First-principles data

bare tungsten(110), reaction MoO2(acac)2 → C10H13MoO6* + H* (by C-H scission; MoO2(acac)2 = bis(acetylacetonato)dioxomolybdenum) at a full inhibitor layer of aniline (bound by aniline → C6H6N* + ½ H2; 2.0 per nm²), cell footprint 1.48 nm², gas pressure set to 10 Pa
functional: transition-state theory on rev-vdW-DF2//r²SCAN+rVV10
remark: not checked against measurements; with estimated vibrations
Arrhenius activation energy of the reaction from the adsorbed state (250 °C): 1.87 eV
log10 of the rate constant of the reaction from the adsorbed state in s⁻¹ (250 °C): -4.9
log10 of the reverse rate constant in s⁻¹ (250 °C): 1.4
log10 of the reaction probability per collision (250 °C): 0.0

clean (100)-oriented TiN surface, reaction Ru(tmm)(CO)3 → Ru(tmm)(CO)2* + CO* (Ru(tmm)(CO)3 = tricarbonyl(trimethylenemethane)ruthenium) at a full inhibitor layer of pyridine (bound by pyridine → C5H4N* + ½ H2; 4.5 per nm²), less one molecule per cell,, cell footprint 1.78 nm², gas pressure set to 10 Pa
functional: transition-state theory on rev-vdW-DF2//r²SCAN+rVV10
remark: not checked against measurements; with estimated vibrations
Arrhenius activation energy of the reaction from the adsorbed state (250 °C): 1.87 eV
log10 of the rate constant of the reaction from the adsorbed state in s⁻¹ (250 °C): -6.7
log10 of the reverse rate constant in s⁻¹ (250 °C): 0.6
log10 of the forward rate per site in s⁻¹, ignoring the reverse reaction (250 °C): -17.4

bare copper(111), reaction CoCp2 → C10H9Co* + H* (by C-H scission; CoCp2 = bis(cyclopentadienyl)cobalt) at a full inhibitor layer of butanethiol (bound by BuSH → C4H9S* + ½ H2; 6.1 per nm²), less one molecule per cell,, cell footprint 1.48 nm², gas pressure set to 10 Pa
functional: transition-state theory on rev-vdW-DF2//r²SCAN+rVV10
remark: not checked against measurements; with estimated vibrations
Arrhenius activation energy of the reaction from the adsorbed state (250 °C): 2.06 eV
log10 of the rate constant of the reaction from the adsorbed state in s⁻¹ (250 °C): -8.6
log10 of the reverse rate constant in s⁻¹ (250 °C): 8.0
log10 of the reaction probability per collision (250 °C): -22.4

amorphous Si3N4 with 4.3×10¹⁴ cm⁻² NH2 and 4.3×10¹⁴ cm⁻² NH, reaction N-H* + MoO2Cl2 → N-MoO2Cl* + HCl at a full inhibitor layer of phenol (bound by phenol → C6H5O* + H*; 1.7 per nm²), cell footprint 1.16 nm², gas pressure set to 10 Pa
functional: transition-state theory on optB88-vdW//r²SCAN+rVV10
remark: not checked against measurements; its edge-sharing tetrahedra may be unusually reactive; one patch of a glass that a learned potential made; the slab has a lower form; with estimated vibrations
Arrhenius activation energy of the reaction from the adsorbed state (400 °C): 1.25 eV
log10 of the rate constant of the reaction from the adsorbed state in s⁻¹ (400 °C): 3.9
log10 of the reverse rate constant in s⁻¹ (400 °C): 10.2
Arrhenius activation energy of desorption of the gaseous product (400 °C): 0.50 eV
log10 of the rate constant of desorption of the gaseous product in s⁻¹ (400 °C): 11.5
log10 of the reaction probability per collision (400 °C): -3.0

dried amorphous SiO2, with strained, exposed Si and 1.4 free OH per nm², reaction Si3H8 → SiH(SiH3)2* + H* (opening one of the surface's Si-O bonds), 1.45 nm² cell, gas at 10 Pa
functional: transition-state theory on r²SCAN+rVV10
remark: this method missed its lab check on sticking probabilities; one patch of a glass that a learned potential made; the slab has a lower form
Arrhenius activation energy of the reaction from the adsorbed state (250 °C): 0.46 eV
log10 of the prefactor of the reaction from the adsorbed state in s⁻¹ (250 °C): 11.6
log10 of the rate constant of the reaction from the adsorbed state in s⁻¹ (250 °C): 7.2
log10 of the reverse rate constant in s⁻¹ (250 °C): -3.0
log10 of the forward rate per site in s⁻¹, ignoring the reverse reaction (250 °C): -1.2

bare ruthenium(0001), reaction HfCp(NMe2)3 → C11H22HfN3* + H* (by C-H scission; HfCp(NMe2)3 = (cyclopentadienyl)tris(dimethylamido)hafnium), cell footprint 1.01 nm², gas pressure set to 10 Pa
functional: transition-state theory on rev-vdW-DF2//r²SCAN+rVV10
remark: this method missed its lab check on sticking probabilities; crowded by its periodic images
Arrhenius activation energy of the reaction from the adsorbed state (250 °C): 0.28 eV
log10 of the rate constant of the reaction from the adsorbed state in s⁻¹ (250 °C): 10.4
log10 of the reverse rate constant in s⁻¹ (250 °C): 4.1
log10 of the reaction probability per collision (250 °C): 0.0

hydroxylated monoclinic ZrO2(-111), with 4.5 bridging OH per nm², reaction O-H* + Ru(EtCp)2 → O-Ru(EtCp)* + EtCpH (Ru(EtCp)2 = bis(ethylcyclopentadienyl)ruthenium) at a full inhibitor layer of aniline (bound by aniline + OH* → C6H6N* + H2O; 2.3 per nm²), 1.33 nm² cell, gas at 10 Pa
functional: transition-state theory on r²SCAN+rVV10
remark: not checked against measurements; from a constrained structure, not a true saddle; with estimated vibrations
Arrhenius activation energy of the reaction from the adsorbed state (250 °C): 1.98 eV
log10 of the prefactor of the reaction from the adsorbed state in s⁻¹ (250 °C): 12.5
log10 of the rate constant of the reaction from the adsorbed state in s⁻¹ (250 °C): -6.6
log10 of the reaction probability per collision (250 °C): -16.1

amorphous HfO2 with 6.7 OH per nm², reaction [C6H6N]* + MoCl5 → Cl* + [C6H6N]MoCl4 at a full inhibitor layer of aniline (bound by aniline + OH* → C6H6N* + H2O; 4.2 per nm²), 1.19 nm² cell, gas at 10 Pa
functional: transition-state theory on HSE06-D3(BJ)//r²SCAN+rVV10
remark: not checked against measurements; from a constrained structure, not a true saddle; one patch of a glass that a learned potential made; the adsorbed precursor is ionized, so this holds only at about one per cell; with estimated vibrations
Arrhenius activation energy of the reaction from the adsorbed state (400 °C): 0.72 eV
log10 of the rate constant of the reaction from the adsorbed state in s⁻¹ (400 °C): 5.6

amorphous Al2O3 with 7.2×10¹⁴ OH/cm², reaction O-[C6H15Si]* + MoO2Cl2 → O-MoOCl2(O[C6H15Si])* at a full inhibitor layer of butyl(dimethylamino)dimethylsilane (bound by SiMe2(nBu)(NMe2) + H* → SiC6H15* + C2H7N; 2.7 per nm²), cell footprint 1.11 nm², gas pressure set to 10 Pa
functional: transition-state theory on r²SCAN+rVV10
remark: not checked against measurements; a higher saddle may lie on the way; an unconfirmed saddle; one patch of a glass that a learned potential made; the slab has a lower form; with estimated vibrations
Arrhenius activation energy of the reaction from the adsorbed state (400 °C): 1.19 eV
log10 of the prefactor of the reaction from the adsorbed state in s⁻¹ (400 °C): 11.4
log10 of the rate constant of the reaction from the adsorbed state in s⁻¹ (400 °C): 2.5
log10 of the reverse rate constant in s⁻¹ (400 °C): 2.0
log10 of the forward rate per site in s⁻¹, ignoring the reverse reaction (400 °C): -7.3

Si(100)-(2×1), with one Cl on each dimer atom, reaction Cl* + PH3 → PH2* + HCl, 1.18 nm² cell, gas at 10 Pa
functional: transition-state theory on rev-vdW-DF2//r²SCAN+rVV10
remark: this method missed its lab check on sticking probabilities
Arrhenius activation energy of the reaction from the adsorbed state (250 °C): 0.84 eV
log10 of the rate constant of the reaction from the adsorbed state in s⁻¹ (250 °C): 1.9
log10 of the reverse rate constant in s⁻¹ (250 °C): 12.3
log10 of the reaction probability per collision (250 °C): -11.2

bare cobalt(0001), reaction HfI4 → HfI3* + I*, cell footprint 0.84 nm², gas pressure set to 10 Pa
functional: transition-state theory on rev-vdW-DF2//r²SCAN+rVV10
remark: this method missed its lab check on sticking probabilities
Arrhenius activation energy of the reaction from the adsorbed state (250 °C): 0.31 eV
log10 of the rate constant of the reaction from the adsorbed state in s⁻¹ (250 °C): 9.2
log10 of the reverse rate constant in s⁻¹ (250 °C): 10.2
log10 of the forward rate per site in s⁻¹, ignoring the reverse reaction (250 °C): 3.9

bare cubic TaN(100), distorted, reaction H2 → H* + H* (on the surface's metal atoms), cell footprint 1.54 nm², gas pressure set to 10 Pa
functional: transition-state theory on r²SCAN+rVV10
remark: this method missed its lab check on barriers; a structure isn't fully relaxed; the ideal slab's distortion is peculiar to this cell
Arrhenius activation energy of the reaction from the adsorbed state (250 °C): 0.23 eV
log10 of the prefactor of the reaction from the adsorbed state in s⁻¹ (250 °C): 12.2
log10 of the rate constant of the reaction from the adsorbed state in s⁻¹ (250 °C): 10.0
log10 of the reverse rate constant in s⁻¹ (250 °C): 1.2
log10 of the reaction probability per collision (250 °C): -3.5